| Formula | Symmetry | System | Method | Result | experiment |
|---|---|---|---|---|---|
| Ti₆SeS₅ | P6̄m2, hexagonal | - | PET-OMat-S (machine-learned potential) | lowest q = 0 optical phonon frequency ν_opt (minus sign if imaginary) 89.17 cm⁻¹ | - |
| CuPt-ordered Ga2PAs | R3m | - | SevenNet-l3i5 (machine-learned potential) | lowest q = 0 optical phonon frequency ν_opt (minus sign if imaginary) 74.06 cm⁻¹ | - |
| TaSi₂CGe₂ | P3m1, trigonal | - | PET-OMat-S (machine-learned potential) | lowest q = 0 optical phonon frequency ν_opt (minus sign if imaginary) -49.95 cm⁻¹ | - |
| GeSi₅ | I4̄m2, tetragonal | - | PET-OMAD-S (machine-learned potential) | lowest q = 0 optical phonon frequency ν_opt (minus sign if imaginary) 105.7 cm⁻¹ | - |
| CuPt-ordered GaAlAs₂ | R3m, rhombohedral | - | PBE | lowest q = 0 optical phonon frequency ν_opt (minus sign if imaginary) 66.63 cm⁻¹ | - |
| MgInGaO₄ | R3m, rhombohedral | cell parameters taken from CdInGaO₄ | SevenNet-l3i5+D3(BJ) (machine-learned potential) | lowest q = 0 optical phonon frequency ν_opt (minus sign if imaginary) 90.42 cm⁻¹ | - |
| ZnMgBr₂I₂ | Pmm2, orthorhombic | - | MACE-MPA-0+D3(BJ) (machine-learned potential) | lowest q = 0 optical phonon frequency ν_opt (minus sign if imaginary) 28.94 cm⁻¹ | - |
| ZrNCl (zirconium chloronitride) | - | two-dimensional crystal, uniaxially strained in-plane by +0.75%, normal to a shortest lattice vector | PBEsol | lowest q = 0 optical phonon frequency ν_opt (minus sign if imaginary) 121.6 cm⁻¹ | - |
| Cr₂FeRuN | P4/mmm, tetragonal | - | SevenNet-l3i5 (machine-learned potential) | lowest q = 0 optical phonon frequency ν_opt (minus sign if imaginary) -167.5 cm⁻¹ | - |
| IrPt | R3̄m, rhombohedral | - | r2SCAN | lowest q = 0 optical phonon frequency ν_opt (minus sign if imaginary) 110.4 cm⁻¹ | - |
| Sc₃InGaN₅ | R3m, rhombohedral | - | SevenNet-0 (machine-learned potential) | lowest q = 0 optical phonon frequency ν_opt (minus sign if imaginary) 49.55 cm⁻¹ | - |
| Pd₂AuIn₂ | P3m1, trigonal | - | PET-OMat-S (machine-learned potential) | lowest q = 0 optical phonon frequency ν_opt (minus sign if imaginary) 61.86 cm⁻¹ | - |
| HfMoN₂ | P6̄m2, hexagonal | - | PBEsol | lowest q = 0 optical phonon frequency ν_opt (minus sign if imaginary) 117.6 cm⁻¹ | - |
| NaAgCl2 | P4/mmm | - | PBEsol | lowest q = 0 optical phonon frequency ν_opt (minus sign if imaginary) 50.35 cm⁻¹; mean clamped-ion dielectric constant 3.997; direction-averaged n(0) 1.999; birefringence (n_e − n_o) 0.005 | - |
| α-PbO | P4/nmm | -0.5% biaxial strain in the (001) plane | PBE+D3(BJ) | lowest q = 0 optical phonon frequency ν_opt (minus sign if imaginary) 81.48 cm⁻¹ | - |
| MnFe₂Co₉ | P4/mmm, tetragonal | - | PET-OMat-S (machine-learned potential) | lowest q = 0 optical phonon frequency ν_opt (minus sign if imaginary) 108.4 cm⁻¹ | - |
| NaBiO₃ (sodium metabismuthate) | R3c, rhombohedral | R3c before relaxation | PBEsol | lowest q = 0 optical phonon frequency ν_opt (minus sign if imaginary) 147.1 cm⁻¹ | - |
| AlBNSb | R3m, rhombohedral | - | PET-OMAD-S (machine-learned potential) | lowest q = 0 optical phonon frequency ν_opt (minus sign if imaginary) 117.9 cm⁻¹ | - |
| TiMoNi2Si4 | P2/m | - | MACE-MPA-0 (machine-learned potential) | lowest q = 0 optical phonon frequency ν_opt (minus sign if imaginary) 97.62 cm⁻¹ | - |
| SnGeSi₄N₈ | Pm, monoclinic | - | GFN1-xTB (tight binding) | lowest q = 0 optical phonon frequency ν_opt (minus sign if imaginary) 90.63 cm⁻¹ | - |
| Al2PAs | P-4m2 | on the lattice of Ga2PAs | PBEsol | lowest q = 0 optical phonon frequency ν_opt (minus sign if imaginary) 110.6 cm⁻¹; mean clamped-ion dielectric constant 8.865; direction-averaged n(0) 2.977 | - |
| BaPbO3 | Imma | -0.5% uniaxial strain along [100] | r2SCAN | lowest q = 0 optical phonon frequency ν_opt (minus sign if imaginary) 62.09 cm⁻¹ | - |
| MgTiAgTl | F4̄3m, cubic | - | PBE | lowest q = 0 optical phonon frequency ν_opt (minus sign if imaginary) 84.33 cm⁻¹ | - |
| TaAg | P4/nmm, tetragonal | cell parameters taken from ZrAg | PBEsol | lowest q = 0 optical phonon frequency ν_opt (minus sign if imaginary) 89.62 cm⁻¹ | - |
| Pb₂SSe | R3̄m, rhombohedral | +1.5% biaxial strain parallel to (0001) | PET-MAD-S 1.6 (machine-learned potential) | lowest q = 0 optical phonon frequency ν_opt (minus sign if imaginary) 40.70 cm⁻¹ | - |
| ScGaAl₂N₄ | Cm, monoclinic | +0.8% biaxial strain parallel to (010) | PBE | lowest q = 0 optical phonon frequency ν_opt (minus sign if imaginary) 171.7 cm⁻¹; mean clamped-ion dielectric constant 5.596; direction-averaged n(0) 2.365 | - |
| hR3-calcium disilicide | - | +1.2% biaxial strain parallel to (0001) | PBEsol | lowest q = 0 optical phonon frequency ν_opt (minus sign if imaginary) 167.2 cm⁻¹ | - |
| WSSe | - | two-dimensional crystal | Stillinger-Weber (force field) | lowest q = 0 optical phonon frequency ν_opt (minus sign if imaginary) 126.7 cm⁻¹ | - |
| Cd4HfSnO8 | P2/m | - | MACE-MPA-0 (machine-learned potential) | lowest q = 0 optical phonon frequency ν_opt (minus sign if imaginary) 61.17 cm⁻¹ | - |
| ThAu2Al2 | P4/nmm | +0.75% biaxial strain in the (110) plane | r2SCAN | lowest q = 0 optical phonon frequency ν_opt (minus sign if imaginary) 56.48 cm⁻¹ | - |
| MgO (magnesium monoxide) | P6₃/mmc, hexagonal | - | PBEsol | lowest q = 0 optical phonon frequency ν_opt (minus sign if imaginary) -35.27 cm⁻¹; mean clamped-ion dielectric constant 2.667 | MgO (Fm-3m): electronic permittivity = 2.95 (square of refractive index) |
| Ca₃In₂Sb₄ | Pnnm, orthorhombic | - | SevenNet-0 (machine-learned potential) | lowest q = 0 optical phonon frequency ν_opt (minus sign if imaginary) 11.76 cm⁻¹ | - |